DFT results

r²SCAN+rVV10 predicts that Mo2Re3O2N8H5 in Cm has a magnetic moment per atom of 0.0 μB per atom.